Computed values

| compound | space group | system | method | result |
|---|---|---|---|---|
| monoclinic Al<sub>5</sub>Cu<sub>3</sub>Ir<sub>2</sub> | C2/m, no. 12 | - | HSE06 | density of states within about 0.4 eV of the Fermi energy 0.265 states/eV per atom |
| orthorhombic MgN<sub>4</sub>Sc<sub>2</sub>Sn | Pmm2, no. 25 | - | HSE06 | calculated maximum gap around the Fermi energy 1.733 eV; calculated ε(lowest unoccupied) − ε(highest occupied) 1.733 eV |
| (1 0 0) monoclinic As<sub>5</sub>Ga<sub>6</sub>P surface | C2, no. 5 | 6.0 Å film | HSE06 | calculated VBM–CBM gap 0.9 eV |
| Cu3Au-type Cu<sub>3</sub>Pt | - | substitutional niobium impurity at the platinum site, 1 in 8 | HSE06 | substitutional energy 2.0 eV |